Compound	Space group	System	Theory	Remark	Result
Ti$_3$Co$_2$PdSi$_3$	Cm	-	r²SCAN	-	electronic DOS in a window of about ±0.2 eV centered on the Fermi energy 0.635 states/eV per atom
MnP-type NiSi	-	[001], [100] shear strain component = +3.6%	HSE06	-	electronic DOS in a window of about ±0.2 eV centered on the Fermi energy 0.184 states/eV per atom
Ni$_2$AsI	R3m	P = 1.5 GPa	vdW-DF-cx	-	electronic DOS in a window of about ±0.2 eV centered on the Fermi energy 1.059 states/eV per atom; mean carrier speed at the Fermi energy 2.727 10⁵ m/s
NbW$_2$Pt$_2$Al$_4$	C222	-	OFR2	doubtful: the average over energy may be far from the value at the Fermi level itself, and can even change the other way	electronic DOS in a window of about ±0.2 eV centered on the Fermi energy 0.694 states/eV per atom
Ta$_5$Nb$_4$	I4/mmm	uniaxial strain ε = +3% along [001]	r²SCAN	-	electronic DOS in a window of about ±0.2 eV centered on the Fermi energy 1.362 states/eV per atom; strain energy per atom 7.901 meV/atom; uniaxial stress (+ tensile, − compressive) 4.702 GPa
MnNi$_2$Al$_4$	R$\bar{3}$m	-	PBEsol	-	electronic DOS in a window of about ±0.2 eV centered on the Fermi energy 0.643 states/eV per atom; spin polarization P close to the Fermi level -65.28 %; largest single-site spin moment (m$_{max}$) 1.897 μB; orbital magnetic moment of the most magnetic element 0.029 μB
ZrSnPtSe$_6$	P3m1	biaxially strained by +3% in the (0001) plane	rVV10	-	electronic DOS in a window of about ±0.2 eV centered on the Fermi energy 0.183 states/eV per atom; strain energy per atom 16.44 meV/atom; mean in-plane stress (negative in compression) 3.394 GPa
Ta$_4$FeCu$_3$	Pmmm	-	PBEsol	-	electronic DOS in a window of about ±0.2 eV centered on the Fermi energy 0.696 states/eV per atom; spin polarization P close to the Fermi level 29.46 %; largest single-site spin moment (m$_{max}$) 1.090 μB
Sc4As2PSe	P4/mmm	-	LDA (VWN)	-	electronic DOS in a window of about ±0.2 eV centered on the Fermi energy 0.235 states/eV per atom
Ni$_2$CuIn$_2$	P$\bar{3}$m1	biaxially strained by -3% in the (0001) plane	optB88-vdW	-	electronic DOS in a window of about ±0.2 eV centered on the Fermi energy 0.562 states/eV per atom
V$_4$Mo$_3$	R$\bar{3}$m	-	SG4	-	electronic DOS in a window of about ±0.2 eV centered on the Fermi energy 0.883 states/eV per atom
Ti$_2$HfIr$_2$CoAl$_2$	P$\bar{4}$m2	-	HSE06	-	electronic DOS in a window of about ±0.2 eV centered on the Fermi energy 0.300 states/eV per atom
ScNi$_2$Pt$_2$Au	Imm2	biaxially strained by +1.6% in the (001) plane	r²SCAN	-	electronic DOS in a window of about ±0.2 eV centered on the Fermi energy 0.744 states/eV per atom; strain energy per atom 6.202 meV/atom; mean in-plane stress (negative in compression) 4.127 GPa
Ta$_2$WGe$_2$	P4/mbm	biaxially strained by +3% in the (001) plane	LDA	-	electronic DOS in a window of about ±0.2 eV centered on the Fermi energy 0.592 states/eV per atom; strain energy per atom 26.52 meV/atom; mean in-plane stress (negative in compression) 8.341 GPa
RuCu$_3$Ga$_5$	I$\bar{4}$m2	P = 20 GPa	WC	doubtful	electronic DOS in a window of about ±0.2 eV centered on the Fermi energy 0.383 states/eV per atom
RuIrO$_4$	Cmmm	-	LDA	-	electronic DOS in a window of about ±0.2 eV centered on the Fermi energy 0.472 states/eV per atom
1T-TiS$_2$	P$\bar{3}$m1	-	LDA	-	electronic DOS in a window of about ±0.2 eV centered on the Fermi energy 0.226 states/eV per atom; mean carrier speed at the Fermi energy 3.804 10⁵ m/s
Zr$_4$PtCu	I422	-	PBEsol	-	electronic DOS in a window of about ±0.2 eV centered on the Fermi energy 1.067 states/eV per atom
Ta$_3$Ag	Cmmm	P = 8 GPa	TPSS	-	electronic DOS in a window of about ±0.2 eV centered on the Fermi energy 0.793 states/eV per atom; mean carrier speed at the Fermi energy 4.047 10⁵ m/s
MnIr$_2$	C2/m	-	r²SCAN	not the ground state; doubtful	electronic DOS in a window of about ±0.2 eV centered on the Fermi energy 0.922 states/eV per atom; G$_{Hill}$ 188.4 GPa; VRH Young's modulus 480.9 GPa; ν$_{VRH}$ 0.276; aggregate compressional wave velocity V$_P$ 5.708 km s⁻¹; transverse sound velocity v$_t$ of the polycrystalline aggregate 3.174 km s⁻¹
LaAu2CdGa2	P-3m1	-	TM	doubtful: the cell isn't fully relaxed	electronic DOS in a window of about ±0.2 eV centered on the Fermi energy 0.508 states/eV per atom
PtGe$_2$	Pnnm	-	rev-vdW-DF2	-	electronic DOS in a window of about ±0.2 eV centered on the Fermi energy 0.389 states/eV per atom; G$_{Hill}$ 48.67 GPa; VRH Young's modulus 126.6 GPa; ν$_{VRH}$ 0.301; aggregate compressional wave velocity V$_P$ 4.094 km s⁻¹; transverse sound velocity v$_t$ of the polycrystalline aggregate 2.185 km s⁻¹
MoCo$_4$Ga$_3$	I4/mmm	-	WC	-	electronic DOS in a window of about ±0.2 eV centered on the Fermi energy 0.445 states/eV per atom; spin polarization P close to the Fermi level 50.21 %; largest single-site spin moment (m$_{max}$) 0.752 μB
CGeSi	P-3m1	-	PBEsol	-	electronic DOS in a window of about ±0.2 eV centered on the Fermi energy 0.244 states/eV per atom